{"compound": "double perovskite La₂ZnIrO₆", "system": "(010) surface, outermost layer half a plane of O, subsurface half a plane of O, La, O, ZnIr, O, La, 2 O, 2 O and La, from the bulk band edges", "method": "HSE06", "electron affinity [eV]": 3.52}
{"compound": "monoclinic Zr₄CuSi₄", "space_group": "C2/m", "system": "(112) surface, outermost layer Si, subsurface ZrSi", "method": "r2SCAN", "surface energy [J/m2]": 1.81}